DFT results

With PBE+D3(BJ), we obtain for a neutral missing Se atom in InGaSeTe (No. 187) (32-atom simulation cell) an average outward relaxation of the first-neighbor shell around the defect of 0.797 Å and a greatest distance moved by any host atom of 0.821 Å.

With GGA-PBE, we obtain for a neutral missing Zn atom (next to 4 S) in Cd2Zn3S4Se (No. 160) (40-atom simulation cell) an average outward relaxation of the first-neighbor shell around the defect of 0.073 Å and a greatest distance moved by any host atom of 0.103 Å.